Calculated properties

ScPt₉Al₂ (P4/mmm) by DFT (r2SCAN) → states at the Fermi level 0.63 per eV per atom
YTh₂B₆C₃ (P6/mmm) by DFT (r2SCAN) → states at the Fermi level 0.23 per eV per atom